r2SCAN+rVV10 run on low-cristobalite SiO2(101) (single-silanol coverage: 4.9 nm⁻²), band of the rock of CH2 bonded to C and Ru (mixed with the wag of CH2 bonded to C and Ru; one mode per cell) at the reacting site after the step O-H* + Ru(EtCp)(dmpd) → O-Ru(dmpd)* + EtCpH (dmpd = 2,4-dimethylpentadienyl), A_cell = 1.6 nm² (remark: such values missed their lab check in r2SCAN+rVV10; the product may have lower forms) finished: band position (harmonic approximation) = 1022 1/cm